DFT (PBEsol) gives Ir2Si in Pnma a shear modulus of 121 GPa and a Young's modulus of 321 GPa. r2SCAN meta-GGA gives monoclinic Ca$_3$LiNi in P2$_1$/m a density of 2.04 g/cm³, an energy above competing phases of 34 meV/atom, a cohesive energy of 2.52 eV/atom and a states at Fermi level of 0.72 per eV per atom. r2SCAN+rVV10 gives orthorhombic Bi$_2$TeY$_3$ in Immm a contrast of the reflectance between polarisations at 1550 nm of 1 points. r2SCAN meta-GGA predicts that tetragonal B$_2$CoFe$_4$P(102) surface in I4/mcm has a work function of 4.69 eV. AMSET without the carriers' screening of phonons (r2SCAN's bands fitted to HSE06's, with spin-orbit coupling) predicts that orthorhombic zinc silicon nitride in Pna2$_1$ has a mobility of electrons at 900 K by AMSET of 26 cm²/(V s), a peak power factor with electrons at 900 K by AMSET of 3.9 μW/(cm K²), a Seebeck coefficient with 10¹⁹ electrons per cm³ at 900 K by AMSET of -277 μV/K, a peak figure of merit with electrons at 900 K for an assumed lattice of 0.28, a mobility of electrons at 900 K by AMSET along the second-best axis of 27 cm²/(V s) and a rate at which polar phonons scatter electrons in the pure crystal at 900 K of 168.2 per ps. r2SCAN+DMFT at 600 K with a fixed double counting predicts that hexagonal Hf$_2$Mn$_3$Ta in P6$_3$/mmc (double counting: fixed, bands: r2scan, kelvin: 600) has a resistivity's change with a tenth of the assumed scattering rate of 60 %. r2SCAN meta-GGA predicts that the (111) surface of Yb2ZnSe4 in Fd-3m has a surface energy of 0.56 J/m2. r2SCAN meta-GGA gives SrLaGa3 in Cmcm a shear modulus of 36 GPa and a Young's modulus of 87 GPa. r2SCAN+rVV10 gives monoclinic As$_3$SbSn$_2$Zn$_2$ in C2 a volume of 26.4 Å³/atom. r2SCAN with independent particles and HSE06's gap, at long wavelengths predicts that AlGeO3 in P-31m (gap: HSE06, wavelength: 193, thickness: 500) has a long-wave refractive index by independent particles of 1.78 and a long-wave birefringence by independent particles of 0.042. r2SCAN meta-GGA gives hexagonal NSi$_3$Zr$_5$(0001) surface in P6$_3$/mcm a work function of 3.24 eV. Boltzmann equation in the hybrid HSE06 predicts that tetragonal O$_4$Sn$_2$Ti in P4$_2$/mbc (temperature: 300) has a mean lattice thermal conductivity at 300 K by the Boltzmann equation in HSE06 of 2.46 W/(m K), a lattice thermal conductivity in its worst direction at 300 K by the Boltzmann equation in HSE06 of 1.42 W/(m K), a ratio of the best direction's lattice thermal conductivity to the worst's at 300 K by the Boltzmann equation in HSE06 of 3.20, a mean width of the phonons, as a share of their frequency, at 300 K by the Boltzmann equation in HSE06 of 7.94 % and a share of the lattice thermal conductivity that is tunnelling between modes at 300 K by the Boltzmann equation in HSE06 of 24.02 %.